First-principles data

r²SCAN with HSE06 band edges predicts that Cl_O in rhombohedral Rb2Cd(SeO3)2 (space group R-3m) (under the most favorable growth conditions for the defect) has a formation energy with the Fermi level at midgap of 2.20 eV.